Simulation summary

gaseous LuBr⁺, doublet, cation of: lutetium monobromide
functional: ωB97X-D3(BJ)
Hirshfeld charge on the Lu atom: 1.09 e
Hirshfeld charge on the Br atom: -0.09 e
Hirshfeld spin population on the Lu atom: 0.96
Hirshfeld spin population on the Br atom: 0.04

gaseous Lu(OH)3⁺, doublet, cation of: trihydroxolutetium
functional: ωB97X-D3(BJ)
Hirshfeld charge on the Lu atom: 1.23 e
least positive Hirshfeld charge on one hydroxo ligand: -0.21 e
most positive Hirshfeld charge on one hydroxo ligand: -0.01 e
Hirshfeld spin population on the Lu atom: -0.01
lowest Hirshfeld spin population on one hydroxo ligand: 0.00
highest Hirshfeld spin population on one hydroxo ligand: 0.51